Within PBE, triclinic Tb2Mn14Ga3C2 (P-1) is found to have a length of lattice vector a of 6.507 Å, a lattice constant b of 6.573 Å and a c lattice constant of 6.586 Å.
monoclinic Cd3SeTe2 (Cm) (Cm ordering, 39% unlike pairs) was studied in PBEsol, where its length of lattice vector a equals 14.91 Å, its lattice constant b equals 4.506 Å, its c lattice constant equals 12.67 Å, its ρ equals 5.787 g/cc, its mean nearest-neighbour distance equals 2.724 Å and its conventional-cell β equals 115.1 degrees.